DFT results

non-crystalline In–Ga–Zn oxide with [In]:[Ga]:[Zn] = 3:1:2, O atom (neighbours In at 2.07 Å (which has 6 O), In at 2.13 Å (6 O), In at 2.15 Å (6 O)), non-defective cell, melt-quench realization 5, spectrum broadened by 1 eV, photon energies calibrated using the experimental ZnO peak
functional: r²SCAN with half a core hole
remark: such values missed their lab check; a learned potential made the glass
oxygen K-edge XAS onset (0.25 Mb cross-section threshold): 531.12 eV
centroid energy of the O K-edge absorption spectrum between 528 and 548 eV: 538.07 eV
photon energy of the 1st of 4 absorption maxima at the oxygen K edge: 533.0 eV
energy of the 2nd of 4 maxima in the oxygen K-edge X-ray absorption spectrum: 534.6 eV
energy position of peak 3 of 4 in the O K-edge absorption spectrum: 537.7 eV
photon energy of the 4th of 4 absorption maxima at the oxygen K edge: 539.6 eV

amorphous In-Ga-Zn oxide (In:Ga:Zn = 2:3:1), O atom (neighbours Ga at 1.96 Å (which has 4 O), In at 2.22 Å (5 O), In at 2.27 Å (5 O), In at 2.30 Å (6 O); 2.42 Å from the defect) at an O vacancy (charge +2; the missing O was bonded to 4 In; nearest metals In at 2.2 Å, In at 2.4 Å, In at 2.6 Å, Ga at 2.7 Å and In at 2.8 Å), 1 eV broadening, energy scale calibrated to ZnO's measured peak
functional: r²SCAN with a full core hole
remark: such values missed their lab check; a learned potential made the glass
oxygen K-edge XAS onset (0.25 Mb cross-section threshold): 531.98 eV
centroid energy of the O K-edge absorption spectrum between 528 and 548 eV: 538.33 eV
photon energy of the 1st of 4 absorption maxima at the oxygen K edge: 533.4 eV
energy of the 2nd of 4 maxima in the oxygen K-edge X-ray absorption spectrum: 537.6 eV
energy position of peak 3 of 4 in the O K-edge absorption spectrum: 543.7 eV
photon energy of the 4th of 4 absorption maxima at the oxygen K edge: 547.1 eV